DFT results

intermetallic Sc4IrPd3 (space group P4/mmm), 193Ir Mössbauer resonance
functional: r²SCAN
QS(Ir): -0.18 mm/s
electric field gradient V_zz at Ir: -1.18 ×10²¹ V/m²
EFG asymmetry (Ir): 0.00

yttrium platinum gold silicide Y2Pt4AuSi3 (space group P-4m2), 197Au Mössbauer resonance
functional: r²SCAN
QS(Au): -0.82 mm/s
electric field gradient V_zz at Au: -7.71 ×10²¹ V/m²
EFG asymmetry (Au): 0.00

intermetallic Ba2Pd3Au (space group R-3m), 197Au Mössbauer resonance
functional: r²SCAN
QS(Au): -3.71 mm/s
electric field gradient V_zz at Au: -34.9 ×10²¹ V/m²
EFG asymmetry (Au): 0.00

intermetallic Mg2NbIr2 (space group Cmmm), 193Ir Mössbauer resonance
functional: r²SCAN
QS(Ir): 0.88 mm/s
electric field gradient V_zz at Ir: 5.52 ×10²¹ V/m²
EFG asymmetry (Ir): 0.43